Compound	Symmetry	System	Theory	Result
SnGeO4	I-4m2	-	PBEsol on HSE06 bands+SOC	isotropic average of the electron mobility at T = 300 K 253.8 cm2/V·s; basal-plane electron mobility at 300 K 242.1 cm2/V·s; μn (∥ c, T = 300 K) 277.3 cm2/V·s; μn (∥ strain plane, avg., 300 K) 242.1 cm2/V·s; electron mobility μe normal to the strain plane at 300 K 277.3 cm2/V·s
cubic Ge1 W1	P2₁3, #198	-3% uniaxial strain along [111]	DFT-PBEsol	volume per atom 15.0 Å^3/atom